Computed values

[PBE] MgVAs2 (space group P63/mmc, #194), gold atom occupying a magnesium lattice site, substitution level 1/8: energy of substitution = 1.4 eV
[r2SCAN+D3(BJ)] SrAuSi3 (space group I4mm, #107), arsenic atom occupying a silicon lattice site (5-fold site), substitution level 1/15 (remark: doubtful: it includes the strain energy of another functional's geometry): energy of substitution = -0.1 eV